Crystal & Symmetry & System & Functional & Remark & Specific surface energy [J/m²] \\
\hline
(010) Cs$_{2}$Cd$_{2}$SPo$_{2}$ surface & C2/m & 9.4 Å film & BLYP & doubtful: it includes the strain energy of another functional's geometry & 0.20 \\
(100) ScCo$_{4}$Sb$_{2}$ surface & P4$_{2}$/mnm & 3.6 Å film & HSEsol & doubtful: it includes the strain energy of another functional's geometry & 1.22 \\
(110) Rb$_{2}$CdZn$_{2}$O$_{4}$ surface & C2/m & 9.8 Å film & r2SCAN meta-GGA & doubtful: the reference from which the result counts may be unsound & 0.55 \\
(101) TaNbC$_{2}$ surface & I4$_{1}$/amd & 8.0 Å film & HSE06 hybrid DFT & doubtful: it includes the strain energy of another functional's geometry & 2.49 \\
CsRbO2Cl & Cm & (010) surface, 9.7 Å film & r2SCAN meta-GGA & doubtful: the reference from which the result counts may be unsound & 0.15 \\
(010) Al$_{2}$Cu surface & P2$_{1}$/m & 5.6 Å film & BEEF-vdW & doubtful: it includes the strain energy of another functional's geometry & 1.12 \\
Ti4Co & I4/m & (100) surface, 7.0 Å film & BEEF-vdW & doubtful: it includes the strain energy of another functional's geometry & 2.09 \\
(100) MgCd$_{2}$SSe$_{2}$ surface & Immm & 7.8 Å film & DFT (PBEsol) & - & 0.61 \\
Nb2Ru3Al & P4/mmm & (110) surface, 4.4 Å film & WC & doubtful: it includes the strain energy of another functional's geometry & 2.41 \\
Ti8ZnSb2 & C2/m & (001) surface, 12.7 Å film & HSE06 hybrid DFT & doubtful: it includes the strain energy of another functional's geometry & 1.59 \\
(100) Ag$_{7}$In$_{3}$ surface & C2/m & 14.6 Å film & DFT (PBEsol) & - & 0.92 \\
(100) YCo$_{2}$Ga$_{2}$ surface & I4/mmm & 6.0 Å film & HSE06 hybrid DFT & doubtful: it includes the strain energy of another functional's geometry & 2.05 \\